{"compound": "BaHN", "space_group": "Pnma", "method": "DFT (r2SCAN)", "mean electron mass [electron masses]": 0.48}